DFT results

When Ba5Sr4Mg (P4/mmm) is calculated with SevenNet-l3i5 (machine-learned potential) (remark: without LO-TO splitting), the highest-frequency Γ mode without LO–TO splitting is 150 cm-1. When WIrO4 (Cmmm) is calculated with PET-OMat-S (machine-learned potential) (remark: doubtful: it relaxed to a cell whose proportions differ from the given one's by over 8%; without LO-TO splitting), the highest-frequency Γ mode without LO–TO splitting is 758 cm-1. When Cr2MoVN4 (P-6m2) is calculated with MACE-MPA-0 (machine-learned potential) (remark: without LO-TO splitting), the highest-frequency Γ mode without LO–TO splitting is 515 cm-1. We ran DFT (PBEsol) on MgCu₃Zn₂ (No. 194) (remark: without LO-TO splitting) and found that its highest-frequency Γ mode without LO–TO splitting is 283 cm-1.